First-principles data

Formula	Space group	Method	B_0 [GPa]
cubic Rb2Sn2O3	I2_13	r²SCAN+rVV10	28
Sr7ZrN6	Pbcn	r2SCAN	51
tetragonal CdZnGe2P4	I-4	r2SCAN	79
cubic Hg2Ir2O7	Fd-3m	r2SCAN	192
rhombohedral Ba7Ti2Nb4O21	R-3m	r2SCAN	125
Li2CdGeS4	Pmn21	r2SCAN	42
monoclinic Sr2PdO3	C2/c	r2SCAN	108
cubic Na2Sr6Ir	Fm-3m	r2SCAN	13
monoclinic CoNbO4	C2/m	r²SCAN+rVV10	200
orthorhombic BaGe2	Pnma	r²SCAN+rVV10	34
rhombohedral Li2BaMg2Si2	R-3m	r²SCAN+rVV10	43
K4MgCl6	Im-3m	r²SCAN+rVV10	15